Computed values

r2SCAN+rVV10 gives a surface Si atom (bonded to 3 Si, and to Si of the adsorbate; 0.3 Å below the adsorbate-free surface's top heavy atom) beside reacted SiH4 (split into SiH3 (on Si) and H (on Si)) on clean (100) surface of silicon with p(2×2) ordering of buckled dimers (θ = 0.85 nm⁻²) (remark: other products may be lower) a lower end of the Si–Si bond-length range of 2.36 angstrom, an upper end of the Si–Si bond-length range of 2.38 angstrom and a length of the Si–Si bond to the adsorbate of 2.34 angstrom.